First-principles data

r2SCAN-D4//ωB97X-D3(BJ) run on the gas-phase dissociative ionization e⁻ + FeI(CO)4 → FeI(CO)3 + CO⁺ + 2 e⁻ (remark: not checked against measurements; a ground state's spin is unsure) finished: thermochemical threshold energy at 0 K = 15.25 eV
PBEsol ΔSCF on r2SCAN+rVV10 geometries run on bare a-Al2O3, surface Al atom (bonded to 5 O; 2.2 Å below the surface's top heavy atom) (remark: one small patch, and a learned potential made the glass) finished: core-level Al 2p3/2 binding-energy shift (relative to the substrate's own line) = 0.36 eV
binary-encounter-Bethe (BEB) theory on Hartree-Fock orbitals with an ωB97M-V threshold run on gaseous Ir(EtCp), name: (ethylcyclopentadienyl)iridium (remark: not checked against measurements; Hartree-Fock's electronic state may differ from DFT's) finished: peak total electron-impact ionization cross section = 22.8 Å², electron energy at the peak of the ionization cross section = 72 eV
RPBE on rescaled r2SCAN geometries run on nickel monoaluminide (No. 221), free-standing 0.74 nm thick (111) film, 9 atomic layers, both faces Al-terminated, with 7.1 Cl atoms/nm² adsorbed in an ordered layer on the top face (remark: this method missed its lab check on elements' work functions) finished: work function (mean of the top and bottom faces) = 5.13 eV
r2SCAN+rVV10 run on otherwise hydrogen-terminated Ge(001) 2x1 surface, reaction Si2H6(g) → SiH3* + SiH3* (dissociative adsorption) at the two atoms of one dimer (bare Ge and bare Ge), 2.56 nm² cell finished: length of the new Si-Ge bond in the product (shorter of two) = 2.37 Å, length of the new Si-Ge bond in the product (longer of two) = 2.39 Å
rev-vdW-DF2 run on surface reaction SiHCl3* → SiCl3* + H* on the Si-terminated PtSi(011) surface (axes b < a < c) (remark: not checked against measurements) finished: reaction energy (each species adsorbed separately) = -1.34 eV
PBEsol ΔSCF on r2SCAN+rVV10 geometries run on α-cristobalite SiO2(101) surface with 4.9 single silanol groups per nm², C atom (in C5MoO5; bonded to O and Mo; C-O 1.15 Å, C-Mo 2.04 Å; one of 4 alike) of the adsorbed product of the step Mo(CO)6 → Mo(CO)5* + CO, coverage 0.61 per nm² (remark: not checked against measurements; the product may have lower forms) finished: core-level C 1s binding-energy shift (relative to C bonded to O and Mo in gaseous hexacarbonylmolybdenum) = -1.13 eV
r2SCAN+rVV10 run on bare Cu(111), reaction RuCp2 → C10H9Ru* + H* (by C-H scission; RuCp2 = bis(cyclopentadienyl)ruthenium) at a full inhibitor layer of 3-hexyne (bound by hexyne → C6H9* + ½ H2; 2.7 per nm²), less one molecule per cell,, 1.48 nm² cell (remark: an unconfirmed saddle; the inhibitors move aside, over an unknown barrier) finished: reacting C-H distance at the transition state = 1.73 Å, reacting H-Cu distance at the transition state = 1.69 Å, reacting C-Cu distance at the transition state = 2.02 Å